Relaxed structures from a DFT study of interstitial H near the interface of nitrided SiO2 on Si0.75Ge0.25(110) strained to Si

They can include metastable forms and reference structures, such as a clean host or a free molecule. Learned potentials proposed many of the starting structures, and made any amorphous part.

A periodic cell (Ge24H5N8O68Si131, charge -1), relaxed in r2SCAN:
236
Lattice="10.8886 0 0 0 11.5491 0 -0.7137 -0.4219 31.6983" pbc="T T T"
Si 1.349 7.78 0.513
Si 2.524 5.647 0.677
Si 7.768 1.78 0.863
Si 7.964 5.517 0.928
Si 6.692 7.496 0.895
Si 2.815 9.548 0.878
Si 6.549 11.352 0.922
Si 7.961 9.46 1.01
Si 1.243 11.355 0.983
Si 2.349 1.889 1.078
Si 6.517 3.703 1.142
Si 1.075 3.857 1.099
Ge 10.797 7.611 2.608
Si 9.32 1.783 2.711
Si 3.782 5.725 2.733
Si 9.32 5.699 2.827
Si 3.791 1.745 2.933
Si 10.599 3.759 2.946
Ge 5.311 7.538 2.854
Si 3.961 9.501 2.888
Si 9.346 9.515 2.886
Si 5.231 11.43 2.872
Si 10.721 11.418 2.881
Ge 5.103 3.744 2.993
Si 7.955 1.806 4.674
Si 2.501 5.675 4.712
Si 1.136 7.569 4.717
Si 1.148 3.756 4.798
Si 6.628 3.75 4.827
Si 7.988 5.681 4.782
Si 6.608 7.553 4.846
Ge 2.524 9.494 4.796
Ge 7.975 9.502 4.839
Si 1.098 11.407 4.847
Si 6.593 11.457 4.784
Ge 2.473 1.783 4.884
Si 3.892 5.654 6.646
Ge 9.289 1.784 6.68
Si 9.328 5.691 6.712
Si 5.241 7.578 6.75
Si 10.688 7.595 6.687
Ge 3.917 1.81 6.83
Si 5.291 3.76 6.753
Ge 10.706 3.756 6.763
Si 3.904 9.504 6.759
Si 9.321 9.492 6.804
Si 5.285 11.406 6.755
Si 10.667 11.392 6.763
Ge 2.532 5.657 8.624
Si 1.147 7.602 8.637
Si 7.95 1.792 8.672
Si 1.164 3.708 8.726
Si 6.605 3.712 8.684
Ge 7.965 5.667 8.671
Si 6.576 7.603 8.698
Si 2.546 9.481 8.682
Si 7.97 9.498 8.729
Ge 1.16 11.424 8.71
Si 6.617 11.415 8.698
Si 2.53 1.82 8.767
Si 9.312 1.786 10.603
Si -0.181 3.679 10.643
Ge 5.242 3.73 10.64
Si 3.889 5.685 10.579
Si -0.162 7.625 10.615
Si 5.245 7.587 10.633
Si 3.854 9.463 10.637
Si -0.21 -0.125 10.668
Ge 5.231 -0.138 10.669
Si 3.844 1.802 10.7
Ge 9.373 5.66 10.658
Si 9.332 9.507 10.653
Si 7.948 1.777 12.523
Ge 2.494 5.662 12.5
Si 1.182 -0.138 12.574
Si 1.148 3.683 12.577
Si 6.607 3.682 12.591
Ge 7.944 5.658 12.637
Si 1.133 7.624 12.582
Si 6.564 7.599 12.579
Si 2.538 9.505 12.584
Ge 7.981 9.504 12.638
Si 6.586 -0.11 12.655
Si 2.534 1.778 12.653
Ge 3.953 5.663 14.436
Ge -0.159 -0.178 14.546
Ge 9.302 1.767 14.474
Si -0.239 3.722 14.468
Si 5.247 3.667 14.491
Si -0.2 7.583 14.536
Si 5.269 7.648 14.517
Si 3.891 9.544 14.523
Si 5.285 -0.133 14.64
Si 3.873 1.76 14.615
Si 9.354 5.664 14.565
Si 9.317 9.469 14.636
Si 1.111 3.734 16.345
Si 2.531 5.579 16.295
Si 6.599 3.686 16.384
Ge 1.295 7.594 16.412
Ge 7.928 1.744 16.479
Si 2.442 1.829 16.511
Ge 7.9 5.676 16.478
Si 6.585 7.649 16.46
Si 2.592 9.58 16.477
Si 1.132 -0.131 16.557
Si 8.047 9.479 16.633
Si 6.569 11.322 16.671
Si 5.082 7.37 18.218
Si 5.3 3.695 18.283
Si -0.223 3.776 18.258
Si 3.67 5.318 18.273
Si 9.406 5.717 18.305
Si 3.779 1.795 18.435
Si 9.322 1.85 18.395
Si -0.006 7.497 18.381
Si -0.245 -0.07 18.519
Si 3.816 9.308 18.476
Si 5.041 -0.15 18.552
H 2.709 4.131 18.578
Si 9.479 9.379 18.59
O 6.373 4.028 19.536
H 8.449 1.911 19.603
O 0.748 3.996 19.571
O 5.936 7.372 19.649
O 3.256 6.07 19.722
O 2.73 8.933 19.692
O 0.713 0.248 19.823
O 9.053 5.918 19.934
N 0.635 7.095 20.004
O 8.623 9.047 19.973
O 5.616 0.376 20.076
N 3.163 1.434 20.102
Si 1.667 1.064 20.834
Si 1.848 8.066 20.769
Si 4.619 1.284 21.029
Si 10.264 6.341 20.969
Si 6.001 4.05 21.121
Si 1.001 3.919 21.158
Si 5.894 7.124 21.234
O 4.983 2.831 21.331
Si 3.428 5.715 21.287
O 0.898 2.342 21.514
Si 8.524 8.47 21.491
O 2.488 4.431 21.611
N 5.175 5.54 21.577
O 1.094 9.238 21.626
O 7.394 7.343 21.73
O 7.339 3.593 21.944
N -0.241 4.902 21.864
O 9.806 7.574 21.933
N 2.776 7.169 21.989
O 2.015 0.123 22.091
O 5.109 8.296 22.057
O 8.287 9.776 22.398
O 4.671 0.652 22.516
O 8.238 0.926 22.555
Si 1.717 10.238 22.721
Si 7.798 2.447 23.017
Si 3.798 8.15 22.998
O 3.091 9.577 23.274
Si 8.042 11.04 23.346
Si 10.001 4.513 23.411
O 9.165 3.111 23.616
Si 5.507 0.768 23.892
O 8.99 5.67 23.913
O 0.681 10.457 23.914
O 6.468 2.119 23.954
O 6.536 11.058 23.962
O 0.476 4.461 24.307
O 4.247 7.616 24.471
O 9.059 10.872 24.588
O 6.761 6.882 24.743
O 4.407 0.688 25.095
Si -0.328 10.65 25.121
Si 8.164 6.202 25.198
Si 5.339 7.011 25.499
O 0.795 6.847 25.599
Si 0.929 5.212 25.651
O 4.829 5.548 25.912
O 9.052 7.359 25.895
O 0.05 0.437 25.964
O 2.398 4.669 26.071
H 7.876 5.105 26.131
O -0.181 9.342 26.08
Si -0.353 7.756 26.359
Si 4.136 -0.059 26.502
O 4.961 10.123 26.509
O -0.23 4.803 26.712
Si 3.841 4.71 26.838
O 5.556 7.75 26.942
O 2.608 11.084 26.919
O 4.649 3.312 27.048
Si -0.43 0.827 27.454
O 8.97 0.189 27.609
Si 5.625 9.199 27.642
O 4.731 0.827 27.709
O -0.435 2.409 27.707
O 7.148 9.704 27.852
O -0.248 7.469 27.951
Si -0.171 3.956 28.066
Si 4.846 2.308 28.306
O 3.599 5.342 28.318
Si 1.9 10.756 28.354
O 0.614 0.164 28.512
O 1.507 9.21 28.617
Si 8.211 10.68 28.565
O 1.288 4.177 28.703
O 9.63 4.56 29.098
O 4.817 9.247 29.077
O 6.202 2.293 29.19
Si 0.714 7.895 29.17
O 9.354 9.744 29.219
O 3.637 2.707 29.285
Si 2.339 5.233 29.342
O 1.783 6.732 29.465
O 2.967 11.078 29.547
O 7.445 -0.002 29.694
O 8.605 2.399 29.972
Si 7.264 1.535 30.185
Si 4.005 10.035 30.257
Si 9.145 3.839 30.458
H 2.704 0.989 30.727
N -0.095 8.041 30.698
Si 9.682 9.356 30.75
Si 3.436 3.107 30.838
N 2.66 4.658 30.926
O 8.095 4.802 31.22
O 3.132 9.085 31.25
O 4.978 10.918 31.193
N 2.621 1.744 31.402
O -0.498 3.486 31.398
H 5.084 7.11 31.4
O 8.289 8.947 31.435
O 4.889 3.346 31.484
O -0.562 10.675 31.453

A periodic cell (Ge24H5N8O68Si131, net moment 1 μB), relaxed in r2SCAN:
236
Lattice="10.8886 0 0 0 11.5491 0 -0.7137 -0.4219 31.6983" pbc="T T T"
Si 1.35 7.774 0.513
Si 2.526 5.642 0.679
Si 7.767 1.784 0.871
Si 7.95 5.523 0.918
Si 6.678 7.502 0.894
Si 2.807 9.549 0.884
Si 6.549 11.356 0.924
Si 7.956 9.461 1.004
Si 1.232 11.351 0.985
Si 2.33 1.889 1.075
Si 6.51 3.703 1.14
Si 1.065 3.864 1.096
Ge 10.787 7.614 2.595
Si 9.314 1.791 2.717
Si 3.777 5.731 2.738
Si 9.307 5.707 2.819
Si 3.778 1.754 2.929
Si 10.588 3.769 2.944
Ge 5.301 7.547 2.856
Si 3.954 9.51 2.892
Si 9.337 9.519 2.881
Si 5.221 11.44 2.869
Si 10.708 11.423 2.882
Ge 5.093 3.751 2.99
Si 7.944 1.819 4.676
Si 2.489 5.688 4.714
Si 1.124 7.58 4.7
Si 1.136 3.77 4.796
Si 6.616 3.762 4.824
Si 7.975 5.693 4.776
Si 6.596 7.565 4.848
Ge 2.51 9.506 4.795
Ge 7.962 9.514 4.83
Si 1.086 11.419 4.846
Si 6.582 11.471 4.78
Ge 2.457 1.796 4.878
Ge 9.276 1.802 6.683
Si 5.274 3.776 6.747
Si 3.878 5.671 6.653
Si 9.314 5.709 6.705
Si 10.673 7.613 6.66
Si 5.27 11.425 6.747
Ge 3.899 1.828 6.824
Ge 10.692 3.775 6.76
Si 5.224 7.596 6.75
Si 3.89 9.523 6.757
Si 9.306 9.508 6.795
Si 10.65 11.409 6.76
Ge 2.516 5.681 8.633
Si 1.133 7.626 8.598
Ge 1.142 -0.105 8.707
Si 6.602 -0.111 8.688
Si 7.936 1.814 8.674
Si 1.149 3.731 8.723
Si 6.588 3.732 8.676
Ge 7.943 5.688 8.661
Si 6.556 7.625 8.698
Si 2.532 9.504 8.679
Si 7.949 9.518 8.717
Si 2.511 1.841 8.762
Si 9.297 1.814 10.609
Si -0.202 3.711 10.637
Ge 5.222 3.754 10.63
Si 3.875 5.711 10.596
Ge 9.352 5.688 10.643
Si 5.227 7.614 10.639
Si -0.182 7.651 10.554
Si 3.838 9.493 10.64
Si 9.307 9.528 10.64
Si -0.234 -0.104 10.662
Ge 5.217 -0.11 10.659
Si 3.826 1.826 10.694
Si 7.937 1.817 12.535
Ge 2.475 5.695 12.524
Si 1.108 7.653 12.502
Si 1.155 -0.112 12.568
Si 6.577 -0.073 12.639
Si 2.499 1.806 12.636
Si 1.13 3.716 12.568
Si 6.587 3.716 12.578
Ge 7.929 5.686 12.631
Si 6.542 7.623 12.588
Si 2.518 9.531 12.586
Ge 7.959 9.533 12.633
Si -0.229 7.618 14.431
Ge -0.188 -0.136 14.538
Ge 9.278 1.822 14.505
Si 5.216 3.686 14.471
Si -0.244 3.769 14.466
Ge 3.917 5.678 14.497
Si 5.25 7.666 14.542
Si 3.89 9.583 14.524
Si 5.263 -0.078 14.609
Si 3.839 1.792 14.59
Si 9.33 5.692 14.567
Si 9.3 9.507 14.625
Ge 1.298 7.655 16.242
Si 1.112 3.745 16.352
Si 6.52 3.701 16.386
Si 2.498 5.619 16.397
Si 6.656 7.671 16.437
Si 2.424 1.833 16.504
Ge 7.92 1.803 16.533
Ge 7.898 5.645 16.509
Si 2.58 9.625 16.473
Si 6.54 -0.165 16.633
Si 1.093 -0.107 16.55
Si 8.019 9.559 16.62
Si -0.291 7.68 17.895
Si 3.938 5.646 18.21
Si 5.222 7.575 18.243
Si 5.22 3.714 18.305
Si -0.142 3.812 18.3
Si 9.45 5.739 18.297
Si 3.745 1.789 18.442
Si 5.066 -0.104 18.542
Si -0.251 -0.025 18.524
Si 9.34 1.919 18.451
Si 3.787 9.377 18.49
Si 9.384 9.491 18.574
O 0.954 4.034 19.547
O 6.344 3.995 19.522
H 1.297 6.263 19.604
H 8.49 1.978 19.673
O 3.24 5.823 19.705
O 5.934 7.471 19.725
O 2.788 8.877 19.728
O 0.737 0.202 19.823
O 9.123 5.951 19.917
O 8.62 9.05 19.97
O 5.641 0.408 20.062
N 3.17 1.42 20.111
N 0.813 6.921 20.203
Si 1.678 1.028 20.839
Si 1.942 8.051 20.862
Si 4.633 1.28 21.041
Si 10.3 6.292 21.012
Si 6.034 4.016 21.122
Si 1.048 3.901 21.177
O 4.974 2.833 21.345
Si 3.496 5.667 21.312
Si 5.96 7.12 21.298
O 0.904 2.32 21.479
Si 8.57 8.45 21.483
N 5.239 5.524 21.571
O 2.504 4.436 21.708
O 7.491 7.267 21.714
O 1.145 9.196 21.68
N -0.267 4.81 21.849
O 7.371 3.53 21.918
O 9.888 7.591 21.893
N 2.952 7.167 21.992
O 2.033 0.097 22.096
O 5.264 8.294 22.186
O 8.305 9.733 22.404
O 4.696 0.622 22.51
O 8.257 0.881 22.549
Si 1.77 10.22 22.764
Si 7.815 2.396 23.019
Si 3.911 8.152 23.061
O 3.165 9.571 23.275
Si 10.004 4.458 23.423
Si 8.065 11.001 23.353
O 9.167 3.062 23.641
Si 5.523 0.726 23.9
O 6.479 2.081 23.944
O 8.997 5.635 23.892
O 0.744 10.44 23.956
O 6.558 11.021 23.963
O 0.49 4.441 24.296
O 4.28 7.619 24.544
O 9.099 10.839 24.576
O 6.781 6.846 24.76
O 4.42 0.639 25.092
Si -0.298 10.63 25.144
Si 8.192 6.167 25.198
Si 0.947 5.188 25.649
O 0.82 6.824 25.591
Si 5.377 6.983 25.553
O 4.851 5.521 25.935
O 9.083 7.327 25.878
O 0.058 0.425 25.976
O 2.415 4.643 26.062
H 7.917 5.063 26.125
O -0.161 9.317 26.089
Si -0.327 7.729 26.361
Si 4.142 -0.093 26.511
O 4.947 10.076 26.522
O -0.223 4.782 26.697
Si 3.85 4.681 26.849
O 2.607 11.073 26.919
O 5.607 7.72 26.988
O 4.651 3.28 27.05
Si -0.425 0.822 27.466
O 8.976 0.185 27.613
O 4.747 0.798 27.706
O -0.43 2.404 27.711
Si 5.636 9.183 27.669
O 7.15 9.716 27.858
O -0.227 7.439 27.951
Si -0.172 3.953 28.066
Si 4.848 2.279 28.313
O 3.602 5.32 28.323
Si 1.902 10.747 28.359
O 0.621 0.16 28.521
O 1.504 9.203 28.617
Si 8.22 10.678 28.576
O 1.283 4.184 28.704
O 9.62 4.562 29.084
O 4.827 9.233 29.099
O 6.202 2.272 29.197
Si 0.723 7.884 29.175
O 9.361 9.73 29.215
O 3.632 2.681 29.283
Si 2.343 5.228 29.349
O 1.805 6.734 29.474
O 2.975 11.069 29.545
O 7.468 -0.008 29.715
O 8.604 2.405 29.977
Si 7.271 1.531 30.196
Si 4.008 10.031 30.268
Si 9.135 3.852 30.452
H 2.687 0.974 30.728
N -0.094 8.03 30.697
Si 9.681 9.343 30.749
Si 3.429 3.089 30.836
N 2.661 4.645 30.929
O 8.08 4.813 31.209
O 4.978 10.925 31.196
O 3.13 9.089 31.261
N 2.602 1.733 31.399
O -0.506 3.515 31.396
H 5.063 7.116 31.405
O 8.284 8.936 31.43
O 4.882 3.321 31.482
O -0.57 10.664 31.454

A periodic cell (Ge24H5N8O68Si131, net moment 1 μB), relaxed in r2SCAN:
236
Lattice="10.8886 0 0 0 11.5491 0 -0.7137 -0.4219 31.6983" pbc="T T T"
Si 1.347 7.778 0.513
Si 2.522 5.646 0.677
Si 7.764 1.779 0.866
Si 7.957 5.517 0.923
Si 6.684 7.495 0.896
Si 2.811 9.547 0.878
Si 6.548 11.349 0.923
Si 7.957 9.457 1.012
Si 1.237 11.353 0.982
Si 2.339 1.889 1.073
Si 6.512 3.7 1.143
Si 1.069 3.861 1.095
Ge 10.791 7.609 2.607
Si 9.314 1.783 2.714
Si 3.778 5.724 2.737
Si 9.313 5.698 2.824
Si 3.783 1.746 2.93
Si 10.592 3.759 2.944
Ge 5.304 7.538 2.856
Si 3.955 9.502 2.889
Si 9.341 9.514 2.888
Si 5.224 11.431 2.871
Si 10.714 11.418 2.882
Ge 5.096 3.744 2.994
Si 7.947 1.807 4.676
Si 2.493 5.675 4.715
Si 1.129 7.569 4.717
Si 1.14 3.757 4.796
Si 6.62 3.751 4.828
Si 7.98 5.682 4.78
Si 6.601 7.554 4.847
Ge 2.515 9.495 4.796
Ge 7.967 9.503 4.838
Si 1.09 11.408 4.848
Si 6.585 11.458 4.783
Ge 2.464 1.784 4.882
Ge 9.279 1.786 6.683
Si 3.883 5.655 6.651
Si 9.319 5.693 6.71
Si 5.231 7.58 6.75
Si 10.679 7.597 6.686
Ge 3.907 1.812 6.828
Si 5.28 3.761 6.753
Ge 10.696 3.757 6.76
Si 3.895 9.506 6.759
Si 9.311 9.493 6.803
Si 5.276 11.407 6.754
Si 10.656 11.394 6.763
Ge 2.52 5.659 8.629
Si 1.138 7.605 8.636
Si 7.94 1.794 8.675
Si 1.154 3.709 8.722
Si 6.595 3.714 8.684
Ge 7.953 5.668 8.667
Si 6.565 7.606 8.697
Si 2.536 9.484 8.683
Si 7.959 9.499 8.727
Ge 1.149 11.426 8.71
Si 6.608 11.416 8.697
Si 2.519 1.822 8.766
Si 9.301 1.789 10.608
Si -0.192 3.681 10.638
Ge 5.228 3.731 10.64
Si 3.88 5.687 10.586
Si -0.173 7.628 10.612
Si 5.232 7.59 10.632
Si 3.842 9.469 10.641
Si -0.223 -0.123 10.668
Ge 5.221 -0.135 10.669
Si 3.832 1.802 10.7
Ge 9.365 5.662 10.65
Si 9.321 9.508 10.653
Si 7.938 1.784 12.531
Ge 2.48 5.662 12.511
Si 1.164 -0.135 12.577
Si 1.138 3.681 12.571
Si 6.595 3.688 12.588
Ge 7.935 5.661 12.629
Si 1.122 7.626 12.58
Si 6.554 7.599 12.574
Si 2.525 9.508 12.59
Ge 7.965 9.509 12.635
Si 6.576 -0.104 12.653
Si 2.521 1.777 12.654
Ge 9.281 1.779 14.494
Si -0.248 3.725 14.459
Si 5.232 3.664 14.489
Ge 3.936 5.658 14.458
Si -0.224 7.591 14.525
Si 5.257 7.644 14.514
Si 3.89 9.549 14.523
Ge -0.173 -0.169 14.554
Si 5.285 -0.129 14.643
Si 3.865 1.758 14.615
Si 9.341 5.662 14.558
Si 9.302 9.477 14.629
Si 1.103 3.741 16.336
Si 2.478 5.627 16.305
Si 6.573 3.691 16.385
Ge 1.253 7.637 16.41
Si 6.62 7.636 16.428
Si 2.44 1.834 16.515
Ge 7.928 1.756 16.522
Ge 7.915 5.651 16.49
Si 2.584 9.594 16.47
Si 1.119 -0.119 16.563
Si 8.054 9.486 16.642
Si 6.575 11.323 16.673
Si 3.728 5.407 18.247
Si 5.156 7.445 18.214
Si 5.312 3.667 18.324
Si -0.191 3.785 18.273
Si 9.415 5.713 18.32
Si 3.785 1.757 18.442
Si 9.338 1.865 18.433
H 2.861 4.115 18.4
Si -0.017 7.507 18.392
Si -0.245 -0.07 18.53
Si 3.782 9.317 18.481
Si 5.072 -0.17 18.562
Si 9.471 9.385 18.608
O 0.867 4.013 19.527
O 6.389 4.023 19.547
H 8.478 1.933 19.649
O 5.962 7.349 19.642
O 3.255 6.049 19.703
O 2.719 8.923 19.691
O 0.733 0.226 19.821
O 9.048 5.923 19.941
N 0.636 7.096 20.006
O 8.615 9.049 19.986
O 5.628 0.368 20.081
N 3.175 1.423 20.104
Si 1.674 1.054 20.834
Si 1.836 8.07 20.783
Si 4.63 1.276 21.042
Si 10.267 6.338 20.974
Si 1.027 3.922 21.138
Si 6.013 4.045 21.14
Si 5.907 7.121 21.242
O 4.987 2.829 21.321
Si 3.438 5.716 21.282
O 0.898 2.344 21.476
Si 8.533 8.472 21.508
O 2.512 4.426 21.605
N 5.184 5.541 21.565
O 1.093 9.246 21.633
O 7.404 7.339 21.734
N -0.23 4.886 21.836
O 9.817 7.572 21.936
O 7.346 3.588 21.956
N 2.786 7.169 21.976
O 5.107 8.302 22.025
O 2.019 0.127 22.098
O 8.292 9.773 22.412
O 4.684 0.651 22.524
O 8.244 0.918 22.56
Si 1.72 10.242 22.735
Si 7.813 2.438 23.03
Si 3.81 8.152 22.993
O 3.1 9.577 23.263
Si 10.018 4.505 23.402
Si 8.049 11.037 23.363
O 9.188 3.101 23.607
Si 5.514 0.765 23.91
O 8.999 5.661 23.887
O 0.689 10.459 23.925
O 6.478 2.115 23.961
O 6.541 11.054 23.971
O 0.497 4.472 24.285
O 4.274 7.612 24.451
O 9.069 10.871 24.597
O 6.772 6.863 24.735
O 4.407 0.685 25.1
Si -0.321 10.646 25.139
Si 8.179 6.184 25.186
Si 5.353 7.003 25.497
Si 0.941 5.203 25.648
O 0.811 6.839 25.601
O 4.824 5.548 25.904
O 9.067 7.338 25.883
O 0.057 0.432 25.976
O 2.405 4.652 26.067
H 7.895 5.077 26.106
O -0.175 9.33 26.081
Si -0.342 7.743 26.361
Si 4.133 -0.06 26.512
O 4.955 10.119 26.51
O -0.231 4.785 26.691
Si 3.846 4.706 26.841
O 5.568 7.751 26.932
O 2.604 11.085 26.923
O 4.662 3.314 27.052
Si -0.429 0.827 27.466
O 8.972 0.186 27.611
Si 5.625 9.197 27.643
O 4.733 0.828 27.712
O -0.434 2.408 27.712
O 7.146 9.707 27.851
O -0.242 7.456 27.952
Si -0.175 3.957 28.061
Si 4.849 2.309 28.312
O 3.597 5.344 28.316
Si 1.898 10.756 28.36
O 0.615 0.166 28.524
O 1.499 9.211 28.617
Si 8.211 10.678 28.568
O 1.282 4.191 28.698
O 9.62 4.562 29.086
O 4.816 9.239 29.076
O 6.203 2.292 29.198
Si 0.714 7.893 29.174
O 9.351 9.737 29.22
O 3.634 2.709 29.282
Si 2.339 5.237 29.342
O 1.792 6.739 29.472
O 2.97 11.074 29.549
O 7.449 -0.003 29.699
O 8.606 2.4 29.977
Si 7.267 1.534 30.189
Si 4.006 10.028 30.258
Si 9.139 3.846 30.451
H 2.7 0.983 30.727
N -0.098 8.037 30.7
Si 3.43 3.104 30.837
Si 9.677 9.35 30.752
N 2.656 4.656 30.926
O 8.086 4.806 31.215
O 4.981 10.911 31.194
O 3.13 9.082 31.253
N 2.613 1.74 31.399
O -0.501 3.506 31.393
H 5.071 7.11 31.405
O 8.285 8.941 31.439
O 4.881 3.34 31.488
O -0.57 10.67 31.456

A periodic cell (Ge24H5N8O68Si131, charge +1), relaxed in r2SCAN:
236
Lattice="10.8886 0 0 0 11.5491 0 -0.7137 -0.4219 31.6983" pbc="T T T"
Si 1.346 7.774 0.515
Si 2.519 5.642 0.676
Si 7.763 1.775 0.863
Si 7.959 5.514 0.925
Si 6.686 7.492 0.898
Si 2.81 9.542 0.879
Si 6.547 11.345 0.922
Si 7.956 9.455 1.016
Si 1.239 11.349 0.982
Si 2.341 1.885 1.076
Si 6.514 3.699 1.141
Si 1.069 3.855 1.095
Ge 10.793 7.607 2.61
Si 9.316 1.781 2.712
Si 3.781 5.722 2.736
Si 9.318 5.696 2.826
Si 3.788 1.745 2.933
Si 10.595 3.756 2.946
Ge 5.308 7.536 2.858
Si 3.96 9.499 2.89
Si 9.345 9.512 2.89
Si 5.227 11.429 2.873
Si 10.716 11.416 2.882
Ge 5.101 3.742 2.995
Si 7.952 1.807 4.676
Si 2.498 5.675 4.716
Si 1.135 7.569 4.717
Si 1.146 3.756 4.798
Si 6.627 3.751 4.827
Si 7.986 5.681 4.782
Si 6.607 7.553 4.848
Ge 2.521 9.494 4.796
Ge 7.972 9.502 4.84
Si 1.097 11.407 4.846
Si 6.591 11.458 4.784
Ge 2.469 1.784 4.883
Ge 9.288 1.787 6.683
Si 3.891 5.656 6.652
Si 9.33 5.694 6.71
Si 10.688 7.598 6.688
Ge 3.916 1.812 6.828
Si 5.288 3.762 6.752
Ge 10.704 3.758 6.763
Si 5.238 7.581 6.752
Si 3.904 9.507 6.759
Si 9.32 9.494 6.804
Si 5.284 11.409 6.756
Si 10.664 11.395 6.761
Ge 2.53 5.662 8.632
Si 1.15 7.609 8.637
Si 7.952 1.797 8.678
Si 1.165 3.711 8.726
Si 6.607 3.716 8.68
Ge 7.963 5.671 8.667
Si 6.576 7.608 8.698
Si 2.548 9.488 8.683
Si 7.969 9.501 8.728
Ge 1.159 11.428 8.706
Si 6.62 11.419 8.698
Si 2.529 1.823 8.767
Si 9.316 1.793 10.613
Si -0.179 3.685 10.644
Ge 5.241 3.734 10.634
Si 3.894 5.692 10.587
Ge 9.379 5.666 10.649
Si -0.159 7.632 10.613
Si 5.245 7.594 10.633
Si 3.857 9.474 10.641
Si -0.211 -0.12 10.664
Ge 5.237 -0.129 10.673
Si 3.846 1.806 10.7
Si 9.333 9.511 10.652
Si 7.958 1.794 12.54
Ge 2.494 5.671 12.512
Si 1.179 -0.13 12.57
Si 1.156 3.689 12.576
Si 6.61 3.692 12.579
Ge 7.95 5.664 12.628
Si 1.136 7.634 12.583
Si 6.566 7.6 12.576
Si 2.543 9.515 12.59
Ge 7.978 9.51 12.636
Si 6.598 -0.096 12.657
Si 2.534 1.781 12.652
Ge -0.165 -0.159 14.54
Ge 9.306 1.799 14.507
Si -0.223 3.749 14.47
Si 5.25 3.66 14.478
Ge 3.953 5.654 14.46
Si -0.206 7.595 14.531
Si 5.27 7.646 14.519
Si 3.914 9.561 14.521
Si 5.311 -0.115 14.649
Si 3.878 1.76 14.613
Si 9.348 5.672 14.564
Si 9.319 9.487 14.627
Si 2.516 5.61 16.338
Si 1.135 3.728 16.355
Si 6.571 3.678 16.385
Ge 1.279 7.627 16.414
Si 6.657 7.652 16.421
Si 2.438 1.808 16.507
Ge 7.921 5.64 16.5
Si 2.592 9.6 16.454
Si 1.107 -0.133 16.553
Ge 7.977 1.786 16.552
Si 8.074 9.505 16.641
Si 6.609 -0.194 16.682
Si 4.011 5.622 18.084
Si 5.222 7.598 18.235
Si 5.261 3.685 18.29
Si -0.125 3.811 18.3
Si 9.433 5.715 18.32
Si 3.752 1.777 18.442
Si -0.015 7.52 18.376
Si -0.236 -0.081 18.532
Si 9.391 1.889 18.482
Si 3.79 9.404 18.464
Si 5.099 -0.1 18.565
Si 9.466 9.389 18.613
O 6.364 4 19.513
O 1.032 4.106 19.541
H 2.201 5.14 19.455
O 3.077 5.64 19.608
O 2.73 8.902 19.65
H 8.54 1.971 19.701
O 5.983 7.48 19.685
O 0.761 0.167 19.82
O 9.05 5.938 19.936
N 0.659 7.08 19.993
O 8.619 9.042 19.993
O 5.638 0.421 20.092
N 3.162 1.43 20.111
Si 1.668 1.028 20.829
Si 1.83 8.098 20.753
Si 10.267 6.343 20.969
Si 4.618 1.3 21.053
Si 6.014 4.035 21.101
Si 1.012 3.908 21.191
O 4.943 2.866 21.32
Si 3.441 5.666 21.317
Si 5.925 7.162 21.261
O 0.849 2.326 21.419
N 5.171 5.561 21.477
Si 8.541 8.473 21.518
O 1.097 9.255 21.616
O 2.485 4.422 21.71
N -0.256 4.873 21.823
O 7.427 7.318 21.756
O 7.331 3.582 21.933
N 2.84 7.173 21.873
O 9.839 7.581 21.93
O 2.007 0.134 22.117
O 5.142 8.32 22.081
O 8.283 9.771 22.413
O 4.664 0.673 22.529
O 8.231 0.919 22.552
Si 1.703 10.242 22.744
Si 7.795 2.435 23.023
Si 3.817 8.147 22.993
O 3.078 9.552 23.254
Si 9.988 4.513 23.409
Si 8.036 11.04 23.364
O 9.166 3.106 23.596
Si 5.498 0.77 23.92
O 8.968 5.671 23.87
O 0.66 10.44 23.918
O 6.462 2.123 23.952
O 6.524 11.058 23.958
O 0.478 4.487 24.269
O 4.228 7.56 24.439
O 9.053 10.876 24.596
O 6.743 6.863 24.723
O 4.394 0.683 25.104
Si -0.339 10.641 25.147
Si 8.153 6.189 25.181
Si 5.328 6.985 25.501
O 0.789 6.834 25.596
Si 0.926 5.2 25.651
O 4.819 5.523 25.9
O 9.047 7.335 25.876
O 0.052 0.426 25.971
O 2.394 4.648 26.048
H 7.872 5.071 26.088
O -0.196 9.322 26.078
Si -0.362 7.736 26.366
Si 4.127 -0.067 26.521
O 4.953 10.115 26.499
O -0.246 4.769 26.682
Si 3.831 4.688 26.839
O 5.54 7.745 26.923
O 2.599 11.075 26.924
O 4.642 3.294 27.044
Si -0.437 0.817 27.466
O 8.968 0.166 27.599
Si 5.616 9.192 27.64
O 4.732 0.816 27.718
O -0.448 2.399 27.703
O 7.141 9.691 27.845
O -0.26 7.447 27.953
Si -0.183 3.946 28.059
Si 4.844 2.3 28.316
O 3.586 5.334 28.306
Si 1.89 10.746 28.364
O 0.61 0.16 28.52
O 1.486 9.201 28.608
Si 8.203 10.666 28.566
O 1.279 4.18 28.681
O 9.619 4.556 29.086
O 4.807 9.235 29.07
O 6.2 2.291 29.195
Si 0.703 7.884 29.174
O 9.345 9.73 29.221
O 3.63 2.704 29.284
Si 2.329 5.227 29.339
O 1.78 6.728 29.46
O 2.962 11.063 29.55
O 7.44 -0.007 29.687
O 8.605 2.395 29.973
Si 7.264 1.53 30.185
Si 4.001 10.02 30.26
Si 9.138 3.84 30.454
H 2.702 0.978 30.73
N -0.102 8.032 30.701
Si 3.429 3.101 30.84
Si 9.675 9.348 30.754
N 2.648 4.649 30.921
O 8.089 4.801 31.217
O 4.979 10.902 31.193
O 3.127 9.072 31.252
N 2.619 1.734 31.405
O -0.501 3.497 31.394
H 5.071 7.108 31.409
O 8.284 8.941 31.443
O 4.879 3.345 31.489
O -0.566 10.668 31.453
